Calculated properties

DFT (LDA) gives Cd2PbRb2Se4 (space group C2/m, monoclinic) (at 2 GPa) a calculated smallest direct gap of 1.699 eV. DFT (LDA) predicts that C10H10Cl4N2Pt (space group C2/m, monoclinic) (at 6 GPa) has a calculated smallest direct gap of 0.939 eV. hybrid DFT (HSE06) predicts that GaAlIn3PAs4 (space group C2, monoclinic) has a calculated smallest direct gap of 1.115 eV. HSE06+D3 predicts that N3Cl (space group Cmc21, orthorhombic) (at 1 GPa) has a calculated smallest direct gap of 3.787 eV. DFT (r2SCAN) predicts that AlKS2 (space group C2, monoclinic) has a calculated smallest direct gap of 3.983 eV. DFT (r2SCAN) gives Ca3SiN3 (space group R-3, rhombohedral) (on the lattice of Sr3SiN3) a calculated smallest direct gap of 0.911 eV. HSE06@PBE gives beta-SnSe (space group Cmcm) (+1% uniaxial strain along [001]) a calculated smallest direct gap of 0.698 eV. Experimentally, unstrained SnSe (orthorhombic, Pnma) has a smallest direct gap of 1.2 eV (300 K). hybrid DFT (HSE06) gives AlIn3P3As (space group P3m1, trigonal) (-0.75% biaxial strain in the (0001) plane) a calculated smallest direct gap of 1.403 eV, a hole mass (harmonic mean over directions) of 0.233 m_e, an energy relative to the unstrained cell of 1.366 meV/atom and a mean in-plane stress, positive in tension of -1.166 GPa. DFT (PBEsol) gives YScInN3 (space group Imm2) (+1.5% uniaxial strain along [001], other dimensions held) a calculated smallest direct gap of 1.361 eV. AM05 gives HfBaAsPO8 (space group Cm, monoclinic) (+1.6% biaxial strain in the (100) plane) a calculated smallest direct gap of 4.420 eV. hybrid DFT (HSE06) predicts that MgSnSe2 (space group Pmc21, orthorhombic) (on the lattice of PbMgSe2) has a calculated smallest direct gap of 2.253 eV and a hole mass (harmonic mean over directions) of 0.661 m_e. DD-RSH-CAM gives Nb2O5 (space group P-1, triclinic) (at 4 GPa) a calculated smallest direct gap of 5.204 eV. Measurements on Nb2O5 (orthorhombic, Pbam) at ambient pressure find a band gap of 3.5 eV. hybrid DFT (HSE06) gives Sn3Ge2SiN8 (space group R3m) (+1% uniaxial strain along [1-100], other dimensions held) a calculated smallest direct gap of 1.933 eV, a hole mass (harmonic mean over directions) of 0.649 m_e, an energy relative to the unstrained cell of 1.443 meV/atom and a uniaxial stress, positive in tension of 4.418 GPa. MN15 predicts that C12H10P2Te2 (space group P1, triclinic) has a calculated smallest direct gap of 3.376 eV. r2SCAN+D3(BJ) predicts that N2O (space group Pnma, orthorhombic) (+1.12% shear strain between [001] and [100]) has a calculated smallest direct gap of 6.332 eV. DSH gives C7H3F2N (space group P21/m, monoclinic) a calculated smallest direct gap of 6.499 eV. DFT (r2SCAN) gives SnLi2GeO4 (space group Cm, monoclinic) a calculated smallest direct gap of 3.306 eV. DFT (PBEsol) predicts that NbLiO3 (space group P4mm, tetragonal) has a calculated smallest direct gap of 2.630 eV. In experiments on NbLiO3 (R3c), the smallest direct gap is 3.9 eV (single crystal, 298 K, direct transition). hybrid DFT (HSE06) predicts that GaCuSi2O6 (space group R3, rhombohedral) (-1% biaxial strain in the (0001) plane) has a calculated smallest direct gap of 2.754 eV, an energy relative to the unstrained cell of 3.342 meV/atom and a mean in-plane stress, positive in tension of -5.723 GPa. r2SCANh gives C2H3N (space group Cmc21, orthorhombic) (at 3 GPa) a calculated smallest direct gap of 7.642 eV. HSE06+D3(BJ) gives C10H2I2O2S2 (space group P21/c, monoclinic) (at 3 GPa) a calculated smallest direct gap of 1.143 eV and a hole mass (harmonic mean over directions) of 0.954 m_e. hybrid DFT (HSE06) predicts that CdSiP2 chalcopyrite (+0.75% biaxial strain in the (001) plane) has a calculated smallest direct gap of 1.943 eV, a hole mass (harmonic mean over directions) of 0.294 m_e, an energy relative to the unstrained cell of 0.792 meV/atom and a mean in-plane stress, positive in tension of 0.789 GPa. In the lab, unstrained CdSiP2 (chalcopyrite, I-42d) shows a smallest direct gap of 2.65 eV (293 K, thermoreflectance) and a hole mass of 0.7 m_e. evGW0@PBEsol gives Ag2SrBaO8 (space group P1, triclinic) a calculated smallest direct gap of 2.307 eV. optPBE-vdW gives CdGeO3 (space group Pnma) (on the lattice of CdSnO3) (remark: doubtful: the gap is so narrow that the bands may be crossed or inverted) a calculated smallest direct gap of 0.086 eV. hybrid DFT (HSE06) gives Mg3BN3 (space group P4/mmm, tetragonal) (+1% uniaxial strain along [001]) a calculated smallest direct gap of 1.671 eV, an energy relative to the unstrained cell of 0.844 meV/atom and a uniaxial stress, positive in tension of 2.699 GPa. evGW0@r2SCAN gives Rb2CdGeSe4 (space group I-4) (+1.5% shear strain between [100] and [001]) a calculated smallest direct gap of 3.160 eV. hybrid DFT (HSE06) predicts that Hg3SeTe2 (space group C2, monoclinic) has a calculated smallest direct gap of 0.948 eV. r2SCAN+D3(BJ) predicts that GeH3Cl (space group Cmc21, orthorhombic) (at 1 GPa) has a calculated smallest direct gap of 5.234 eV. DFT (PBEsol) predicts that SnSrNa2Se4 (space group I-42m, tetragonal) has a calculated smallest direct gap of 1.875 eV. DFT (PBEsol) predicts that B4PAsSb2 (space group Amm2, orthorhombic) (at 1 GPa) has a calculated smallest direct gap of 0.675 eV. PBEsol+D3(BJ) predicts that C12H4N2Se2 (space group P-1, triclinic) has a calculated smallest direct gap of 0.414 eV. DFT (LDA) gives C10H5FN2 (space group P-1, triclinic) (at 1.5 GPa) a calculated smallest direct gap of 1.982 eV.